DFT results

Q: What does r2SCAN+rVV10 give for AlSnTaO₆ (P321)?
A: The heat of formation is -2.75 eV per atom.

Q: What does r²SCAN give for hollandite-type BaRu₆O₁₂?
A: The heat of formation is -1.37 eV per atom.

Task: estimate the r²SCAN result for MgVBe₂ (P2₁/m).
Answer: heat of formation -0.10 eV per atom

In the lab, CrSi2 (P6222) shows a formation enthalpy of -23.1 kcal/mol (298 K).
Q: What does r²SCAN give for CrSi2 (I4/mmm)?
A: The heat of formation is -0.27 eV per atom.

Task: estimate the r²SCAN result for MgZn₂Se₃ (Cc).
Answer: heat of formation -1.05 eV per atom

Q: What does r²SCAN give for FeSi3 (Cmmm)?
A: The heat of formation is -0.12 eV per atom.

Task: estimate the r2SCAN+U result for Fe₂GeO₅ (P1̄).
Answer: heat of formation -1.75 eV per atom

Q: What does r²SCAN give for AgAlGe₂As₄ (I4̄)?
A: The heat of formation is -0.13 eV per atom.